Compound  Space group  System  Theory  Filled surface states above valence top [eV]  Tensile surface stress averaged over directions [N/m]
orthorhombic strontium indium phosphide Sr$_3$In$_2$P$_4$  Pnnm  (100) surface plane, outermost layer a half layer of Sr, subsurface In  r²SCAN+rVV10  0.17  0.4
Sr3Te2Se  P-3m1  (10-11) surface, ending in half a plane of Sr over Te, Sr and Se  r²SCAN+rVV10  0.13  0.2